{"compound": "Mn3 Ta1 Zn4", "space_group": "Cmmm", "system": "biaxial ε∥ = +1.5%, (100) plane", "method": "DFT (PBEsol)", "lattice constant a [Å]": 7.043, "unit-cell parameter b [Å]": 11.10, "c [Å]": 2.765, "crystallographic density Dx [g/cm^3]": 9.333, "average nearest-neighbor distance [Å]": 2.585, "shortest Ta nearest-neighbour distance [Å]": 2.611}